Calculated properties

Sr2CuCl6 (P21/c) by r²SCAN+U+rVV10 -> magnetisation 0.053 T